DFT results

crystal, symmetry, case, functional, remark, result, measured
Zr3Ti3GaSb2, No. 189, -, LDA, -, density of states within about 0.4 eV of the Fermi level 0.646 states/eV per atom, -
RbScGeCl6, No. 149, "neutral chlorine vacancy defect (VCl), cell size N_atoms = 27", r2SCAN, -, net spin moment of the cell 1 μB; largest spin moment on one atom 0.298 μB, -
GaSb, R-3m, -, HSE06, -, calculated band gap 0.51 eV, "GaSb (phase not stated): band gap 0.7 eV (direct, Γ15v-Γ1c transition)"
SrMgLaIn(110) surface, No. 99, film 8.4 angstroms in thickness, MVS, -, work function 3.14 eV, -
ScHfCo2, No. 123, -, HISS, -, density of states within about 0.2 eV of the Fermi level 0.284 states/eV per atom; spin polarisation near the Fermi level 59.93 %; largest spin moment on one atom 1.523 μB, -
BaMgAg(100) surface, No. 139, film 9.4 angstroms in thickness, r2SCAN+SOC, -, surface energy 0.53 J/m², -
alpha-Na3AlF6, -, "neutral fluorine vacancy defect (VF) (site 1 of 3), cell size N_atoms = 40", DD-r2SCANH, -, calculated widest gap near the Fermi level 7.944 eV; calculated gap between filled and empty levels 4.805 eV; net spin moment of the cell 1 μB; largest spin moment on one atom 0.058 μB, -
NaInSb, No. 1, "neutral sodium self-interstitial (Na_i), 36-atom cell, μi = μi(pure element)", r2SCAN, doubtful, formation energy -0.43 eV, -